Calculated properties

TlLuSe2 in R-3m
functional: HSE06
theoretical E_g^dir: 2.51 eV